DFT results

formula, symmetry, case, theory, remark, result
SrPt3Al2, P6/mmm, r2SCAN structure, HSE06 + Boltzmann transport with a constant relaxation time, the same calculation in r2SCAN missed its lab check on Hall coefficients for a constant mean free path; so anisotropic that a polycrystal's value can lie far from the mean, "ordinary R_H (B ∥ a, B → 0, 295 K) 1.01 ×10⁻¹⁰ m³/C; ordinary Hall resistivity per unit field ρ_H/B at 295 K for weak B along c (negative for electron-like conduction) -3.72 ×10⁻¹⁰ m³/C; direction-averaged ordinary low-field Hall coefficient R_H at 295 K (negative for electrons) -0.567 ×10⁻¹⁰ m³/C"
LiIrB, "Fddd, #70", "structure optimized with r2SCAN, axes chosen so that c > b > a", HSE06 + Boltzmann transport with a constant mean free path, the same calculation in r2SCAN missed its lab check, "ordinary R_H (B ∥ a, B → 0, 295 K) 17.5 ×10⁻¹⁰ m³/C; low-field ordinary Hall constant at 295 K for a field applied along the b direction (positive if hole-like) 19.1 ×10⁻¹⁰ m³/C; ordinary Hall resistivity per unit field ρ_H/B at 295 K for weak B along c (negative for electron-like conduction) -30.7 ×10⁻¹⁰ m³/C; direction-averaged ordinary low-field Hall coefficient R_H at 295 K (negative for electrons) 1.97 ×10⁻¹⁰ m³/C"
Li2AgSn, Fm-3m, r2SCAN structure, HSE06 + Boltzmann transport with a constant mean free path, the same calculation in r2SCAN missed its lab check; the lattice has imaginary phonons at 295 K in one or more functionals, weak-field ordinary Hall coefficient at 295 K 0.838 ×10⁻¹⁰ m³/C
monoclinic CoSb2, P21/c, "r2SCAN structure, axes b < a < c", r2SCAN + Boltzmann transport with a constant mean free path, this method missed its lab check; a component's sign depends on the scattering that is assumed, direction-averaged ordinary low-field Hall coefficient R_H at 295 K (negative for electrons) 49.5 ×10⁻¹⁰ m³/C
bcc Na, -, geometry optimized at the r²SCAN level, PBEsol + Boltzmann transport with a constant mean free path, the same calculation in r2SCAN missed its lab check, weak-field ordinary Hall coefficient at 295 K -2.35 ×10⁻¹⁰ m³/C
Au3Cd5, "I4/mcm, #140", geometry optimized at the r²SCAN level, r2SCAN + Boltzmann transport with a constant relaxation time, this method missed its lab check on Hall coefficients for a constant mean free path, "ordinary R_H (B ∥ a, B → 0, 295 K) -4.30 ×10⁻¹⁰ m³/C; ordinary Hall resistivity per unit field ρ_H/B at 295 K for weak B along c (negative for electron-like conduction) -7.79 ×10⁻¹⁰ m³/C; direction-averaged ordinary low-field Hall coefficient R_H at 295 K (negative for electrons) -5.46 ×10⁻¹⁰ m³/C"
LuZn2, "Imma, #74", "structure optimized with r2SCAN, axes chosen so that c > b > a", r2SCAN+SOC + Boltzmann transport with a constant mean free path, the same calculation in r2SCAN missed its lab check, "ordinary R_H (B ∥ a, B → 0, 295 K) -2.15 ×10⁻¹⁰ m³/C; low-field ordinary Hall constant at 295 K for a field applied along the b direction (positive if hole-like) 3.52 ×10⁻¹⁰ m³/C; ordinary Hall resistivity per unit field ρ_H/B at 295 K for weak B along c (negative for electron-like conduction) 1.68 ×10⁻¹⁰ m³/C; direction-averaged ordinary low-field Hall coefficient R_H at 295 K (negative for electrons) 1.02 ×10⁻¹⁰ m³/C"
Ni2B, I4/mcm, r2SCAN structure, r2SCAN + Boltzmann transport with a constant mean free path, this method missed its lab check, "ordinary R_H (B ∥ a, B → 0, 295 K) 1.18 ×10⁻¹⁰ m³/C; ordinary Hall resistivity per unit field ρ_H/B at 295 K for weak B along c (negative for electron-like conduction) -1.03 ×10⁻¹⁰ m³/C; direction-averaged ordinary low-field Hall coefficient R_H at 295 K (negative for electrons) 0.441 ×10⁻¹⁰ m³/C"
BaPtAs, "P2_13, #198", geometry optimized at the r²SCAN level, HSE06 + Boltzmann transport with a constant relaxation time, "the same calculation in r2SCAN missed its lab check on Hall coefficients for a constant mean free path; without dispersion, so weakly bound layers or chains may lie too far apart; the mean Hall coefficient's sign depends on the scattering that is assumed", weak-field ordinary Hall coefficient at 295 K -2.53 ×10⁻¹⁰ m³/C
TaNiB2, "Pnma, #62", "r²SCAN geometry, b < a < c setting", r2SCAN + Boltzmann transport with a constant relaxation time, this method missed its lab check on Hall coefficients for a constant mean free path; a component's sign depends on the scattering that is assumed; so anisotropic that a polycrystal's value can lie far from the mean, "ordinary R_H (B ∥ a, B → 0, 295 K) -1.42 ×10⁻¹⁰ m³/C; low-field ordinary Hall constant at 295 K for a field applied along the b direction (positive if hole-like) 7.91 ×10⁻¹⁰ m³/C; ordinary Hall resistivity per unit field ρ_H/B at 295 K for weak B along c (negative for electron-like conduction) 0.304 ×10⁻¹⁰ m³/C; direction-averaged ordinary low-field Hall coefficient R_H at 295 K (negative for electrons) 2.26 ×10⁻¹⁰ m³/C"
B2 YIn, "Pm-3m, #221", geometry optimized at the r²SCAN level, PBEsol + Boltzmann transport with a constant relaxation time, the same calculation in r2SCAN missed its lab check on Hall coefficients for a constant mean free path, weak-field ordinary Hall coefficient at 295 K -13.1 ×10⁻¹⁰ m³/C
InTe, "Fm-3m, #225", geometry optimized at the r²SCAN level, LAK + Boltzmann transport with a constant relaxation time, "the same calculation in r2SCAN missed its lab check on Hall coefficients for a constant mean free path; without dispersion, so weakly bound layers or chains may lie too far apart", weak-field ordinary Hall coefficient at 295 K -3.89 ×10⁻¹⁰ m³/C
Nb5Te4, "I4/m, #87", geometry optimized at the r²SCAN level, r2SCAN + Boltzmann transport with a constant mean free path, "this method missed its lab check; the mean Hall coefficient's sign depends on the scattering that is assumed; the bands' parts of the mean Hall coefficient nearly cancel, so unequal scattering could change even its sign", "ordinary R_H (B ∥ a, B → 0, 295 K) 0.573 ×10⁻¹⁰ m³/C; ordinary Hall resistivity per unit field ρ_H/B at 295 K for weak B along c (negative for electron-like conduction) 0.629 ×10⁻¹⁰ m³/C; direction-averaged ordinary low-field Hall coefficient R_H at 295 K (negative for electrons) 0.592 ×10⁻¹⁰ m³/C"
BaAu2Sn2, P4/nmm, r2SCAN structure, PBEsol + Boltzmann transport with a constant relaxation time, the same calculation in r2SCAN missed its lab check on Hall coefficients for a constant mean free path; so anisotropic that a polycrystal's value can lie far from the mean, "ordinary R_H (B ∥ a, B → 0, 295 K) 5.96 ×10⁻¹⁰ m³/C; ordinary Hall resistivity per unit field ρ_H/B at 295 K for weak B along c (negative for electron-like conduction) -1.93 ×10⁻¹⁰ m³/C; direction-averaged ordinary low-field Hall coefficient R_H at 295 K (negative for electrons) 3.33 ×10⁻¹⁰ m³/C"
La2Cu2In, "P4/mbm, #127", geometry optimized at the r²SCAN level, HSE06 + Boltzmann transport with a constant relaxation time, the same calculation in r2SCAN missed its lab check on Hall coefficients for a constant mean free path; the mean Hall coefficient's sign depends on the scattering that is assumed, "ordinary R_H (B ∥ a, B → 0, 295 K) -1.56 ×10⁻¹⁰ m³/C; ordinary Hall resistivity per unit field ρ_H/B at 295 K for weak B along c (negative for electron-like conduction) 0.430 ×10⁻¹⁰ m³/C; direction-averaged ordinary low-field Hall coefficient R_H at 295 K (negative for electrons) -0.894 ×10⁻¹⁰ m³/C"
ZrCo2Si2, "I4/mmm, #139", geometry optimized at the r²SCAN level, r2SCAN + Boltzmann transport with a constant mean free path, "this method missed its lab check; the bands' parts of the mean Hall coefficient nearly cancel, so unequal scattering could change even its sign", "ordinary R_H (B ∥ a, B → 0, 295 K) 0.402 ×10⁻¹⁰ m³/C; ordinary Hall resistivity per unit field ρ_H/B at 295 K for weak B along c (negative for electron-like conduction) -0.050 ×10⁻¹⁰ m³/C; direction-averaged ordinary low-field Hall coefficient R_H at 295 K (negative for electrons) 0.251 ×10⁻¹⁰ m³/C"
KCu4S3, "P4/mmm, #123", geometry optimized at the r²SCAN level, LAK + Boltzmann transport with a constant mean free path, the same calculation in r2SCAN missed its lab check; so anisotropic that a polycrystal's value can lie far from the mean, "ordinary R_H (B ∥ a, B → 0, 295 K) 11.4 ×10⁻¹⁰ m³/C; ordinary Hall resistivity per unit field ρ_H/B at 295 K for weak B along c (negative for electron-like conduction) 6.80 ×10⁻¹⁰ m³/C; direction-averaged ordinary low-field Hall coefficient R_H at 295 K (negative for electrons) 9.87 ×10⁻¹⁰ m³/C"
MgAl2, "I4_1/amd, #141", geometry optimized at the r²SCAN level, PBEsol + Boltzmann transport with a constant relaxation time, the same calculation in r2SCAN missed its lab check on Hall coefficients for a constant mean free path, "ordinary R_H (B ∥ a, B → 0, 295 K) 0.033 ×10⁻¹⁰ m³/C; ordinary Hall resistivity per unit field ρ_H/B at 295 K for weak B along c (negative for electron-like conduction) -0.143 ×10⁻¹⁰ m³/C; direction-averaged ordinary low-field Hall coefficient R_H at 295 K (negative for electrons) -0.026 ×10⁻¹⁰ m³/C"
HfV2H4, "I4_1/a, #88", geometry optimized at the r²SCAN level, r2SCAN+SOC + Boltzmann transport with a constant mean free path, the same calculation in r2SCAN missed its lab check, "ordinary R_H (B ∥ a, B → 0, 295 K) 1.28 ×10⁻¹⁰ m³/C; ordinary Hall resistivity per unit field ρ_H/B at 295 K for weak B along c (negative for electron-like conduction) -3.90 ×10⁻¹⁰ m³/C; direction-averaged ordinary low-field Hall coefficient R_H at 295 K (negative for electrons) -0.445 ×10⁻¹⁰ m³/C"
hexagonal VB2, -, -, RPBE + Boltzmann transport with electron-phonon scattering, the same calculation in r2SCAN missed its lab check on Hall coefficients for a constant mean free path, "ordinary R_H (B ∥ a, B → 0, 295 K) -0.201 ×10⁻¹⁰ m³/C; ordinary Hall resistivity per unit field ρ_H/B at 295 K for weak B along c (negative for electron-like conduction) -0.507 ×10⁻¹⁰ m³/C; direction-averaged ordinary low-field Hall coefficient R_H at 295 K (negative for electrons) -0.303 ×10⁻¹⁰ m³/C; μ_Hall (295 K, e-ph scattering only, from direction-averaged quantities) 3.5 cm² V⁻¹ s⁻¹"
Zr2Ni2Sn, P42/mnm, r2SCAN structure, PBEsol + Boltzmann transport with a constant relaxation time, the same calculation in r2SCAN missed its lab check on Hall coefficients for a constant mean free path; the mean Hall coefficient's sign depends on the scattering that is assumed, "ordinary R_H (B ∥ a, B → 0, 295 K) -0.453 ×10⁻¹⁰ m³/C; ordinary Hall resistivity per unit field ρ_H/B at 295 K for weak B along c (negative for electron-like conduction) -2.14 ×10⁻¹⁰ m³/C; direction-averaged ordinary low-field Hall coefficient R_H at 295 K (negative for electrons) -1.02 ×10⁻¹⁰ m³/C"
Mo3Sb7, Im-3m, r2SCAN structure, r2SCAN+SOC + Boltzmann transport with a constant relaxation time, the same calculation in r2SCAN missed its lab check on Hall coefficients for a constant mean free path, weak-field ordinary Hall coefficient at 295 K 0.925 ×10⁻¹⁰ m³/C
BaIrIn4, "Pmma, #51", "r2SCAN-relaxed structure, b < c < a", HSE06 + Boltzmann transport with a constant mean free path, the same calculation in r2SCAN missed its lab check, "ordinary R_H (B ∥ a, B → 0, 295 K) 7.78 ×10⁻¹⁰ m³/C; low-field ordinary Hall constant at 295 K for a field applied along the b direction (positive if hole-like) 14.4 ×10⁻¹⁰ m³/C; ordinary Hall resistivity per unit field ρ_H/B at 295 K for weak B along c (negative for electron-like conduction) 9.52 ×10⁻¹⁰ m³/C; direction-averaged ordinary low-field Hall coefficient R_H at 295 K (negative for electrons) 10.6 ×10⁻¹⁰ m³/C"
ScNiC2, "P4/nmm, #129", geometry optimized at the r²SCAN level, PBEsol + Boltzmann transport with a constant mean free path, the same calculation in r2SCAN missed its lab check; the mean Hall coefficient's sign depends on the scattering that is assumed, "ordinary R_H (B ∥ a, B → 0, 295 K) -0.276 ×10⁻¹⁰ m³/C; ordinary Hall resistivity per unit field ρ_H/B at 295 K for weak B along c (negative for electron-like conduction) 0.406 ×10⁻¹⁰ m³/C; direction-averaged ordinary low-field Hall coefficient R_H at 295 K (negative for electrons) -0.049 ×10⁻¹⁰ m³/C"